Mg on In's site in ZnInGaO4 (R3m) (ordered model, charge +1) was studied in PBEsol, where its on-site spring constant k_min of magnesium in the most compliant direction equals 5.1 eV/Å², its intermediate principal on-site spring constant k_mid of magnesium equals 12.3 eV/Å² and its on-site spring constant k_max of magnesium in the direction of greatest stiffness equals 12.8 eV/Å².
Within PBEsol, a Mg-for-Si substitution in 4H-CSi (4H polytype, quasicubic silicon site, -2 charge state) is found to have an on-site spring constant k_min of magnesium in the most compliant direction of 12.7 eV/Å², an intermediate principal on-site spring constant k_mid of magnesium of 14.3 eV/Å² and an on-site spring constant k_max of magnesium in the direction of greatest stiffness of 14.3 eV/Å².